First-principles data

Li2FeCrO4 (R-3m) was studied in r²SCAN+U, where its volumetric mass density equals 4.31 g/cm³. LaPd₂Cu (Cmcm, no. 63) was studied in PBE, where its volumetric mass density equals 8.93 g/cm³, its energy relative to competing phases equals 57 meV/atom, its atomisation energy per atom equals 4.37 eV/atom and its D(EF) equals 0.51 per eV per atom. La₃Co (Pnma, no. 62) was studied in r2SCAN, where its highest magnetic moment on any atom equals 0.08 μ_B, its magnetization equals 0.04 T, its absolute DOS spin polarization at EF equals 25 % and its E(lowest non-FM order) − E(FM) equals 10 meV per magnetic atom. Within r2SCAN, AgBS₃ (P2₁/c, no. 14) is found to have a volumetric mass density of 3.62 g/cm³ and an atomisation energy per atom of 3.88 eV/atom. Cs2Mn2O3(SeO3)2 (R3m) was studied in r²SCAN+U, where its volumetric mass density equals 4.63 g/cm³. Within r2SCAN, Ca₂Pt₄CuSn (I4/mmm, no. 139) (spin-paired calculation) is found to have a volumetric mass density of 12.27 g/cm³, an atomisation energy per atom of 4.85 eV/atom and a D(EF) of 0.34 per eV per atom. Within r2SCAN, NaMg₂PCl₂ (P-3m1, no. 164) is found to have a high-frequency dielectric constant ε∞ (r2SCAN) of 3.73. Within r2SCAN, LiFeSe₂ (P3m1, no. 156) is found to have a volumetric mass density of 3.95 g/cm³ and an atomisation energy per atom of 3.50 eV/atom. Within HSE06, LiLaTiO₄ (I4mm, no. 107) is found to have a computed band gap of 4.1 eV. Within r²SCAN+rVV10, TaI₃Br (C2/m, no. 12) is found to have an E_f of -0.6 eV/atom. table salt (NaCl) (Pm-3m, no. 221) was studied in r2SCAN, where its volumetric mass density equals 1.80 g/cm³ and its atomisation energy per atom equals 2.91 eV/atom. In the lab, NaCl (rock salt, Fm-3m) shows a density of 2.2 g/cm³ (290 K). In the lab, NaCl (rock-salt, Fm-3m) shows a cohesive energy of 3.25 eV per atom. MnTcF₆ (P2/c, no. 13) was studied in r2SCAN, where its magnetization M equals 0.0 μ_B/atom. Na₂CaAs (P4/nmm, no. 129) was studied in r²SCAN+rVV10, where its volumetric mass density equals 2.49 g/cm³, its energy relative to competing phases equals 105 meV/atom, its atomisation energy per atom equals 2.56 eV/atom and its D(EF) equals 0.17 per eV per atom. Mg₃Co₅B₂ (Pbam, no. 55) was studied in r2SCAN, where its highest magnetic moment on any atom equals 1.36 μ_B, its magnetization equals 0.00 T and its absolute DOS spin polarization at EF equals 0.0 %. La₂NiFeO₆ (R-3, no. 148) was studied in r²SCAN+U, where its volumetric mass density equals 6.88 g/cm³ and its D(EF) equals 0.12 per eV per atom. Within r²SCAN+U+rVV10, CrVTeBr₃ (Pmc2₁, no. 26) is found to have a volumetric mass density of 5.05 g/cm³ and an energy relative to competing phases of 96 meV/atom. Within r2SCAN, ordered ThSe₀.₅S₁.₅ (Pmc2₁, no. 26) is found to have a magnetization M of 0.0 μ_B/atom. Within r2SCAN, MgSn₂F₆ (C2/c, no. 15) is found to have a magnetization M of 0.0 μ_B/atom. MnB2O4 (I-4) was studied in r2SCAN, where its magnetization M equals 0.0 μ_B/atom. K2PdP2 (Cmcm) was studied in r2SCAN, where its volumetric mass density equals 3.33 g/cm³, its energy relative to competing phases equals 207 meV/atom, its atomisation energy per atom equals 2.95 eV/atom and its D(EF) equals 0.54 per eV per atom. In experiments on it, the density is 3.142 g/cm³ (K2PdAs2 type, X-ray). Within r²SCAN+U+rVV10, TiVMo2O6 (R3) is found to have an E(lowest non-FM order) − E(FM) of -214 meV per magnetic atom. Within r²SCANh, NaAg₃TiS₄ (P-43m, no. 215) is found to have a computed direct band gap of 2.77 eV, a volumetric mass density of 3.96 g/cm³ and an energy relative to competing phases of -18 meV/atom. cesium hexafluoroantimonate (CsSbF₆) (Fm-3m, no. 225) was studied in PBE, where its volumetric mass density equals 2.52 g/cm³, its energy relative to competing phases equals 6 meV/atom and its atomisation energy per atom equals 3.86 eV/atom. PbSbO₂I (I4mm, no. 107) was studied in r²SCAN+rVV10, where its volumetric mass density equals 7.63 g/cm³, its energy relative to competing phases equals 70 meV/atom and its atomisation energy per atom equals 3.77 eV/atom.